Simulation summary

CsRbW4O12 [F-43m, #216] / PBE (remark: doubtful: the cell and its end members may not have kept one structure) / energy of mixing from CsW2O6 and RbW2O6 in the Fd-3m structure: 0.054 meV/atom